According to AM05, C-site Si in Nb2C (diniobium carbide) in #164 (substitution level 1/9) has a density of states within about 0.4 eV of the Fermi energy of 0.549 states/eV per atom.